crystal, symmetry, functional, total magnetic moment per atom [μB per atom]
NiCr2GeO6, "R3, #146", r²SCAN+U, 0.20
Ta5B2As, "I4/mcm, #140", DFT (r2SCAN), 0.00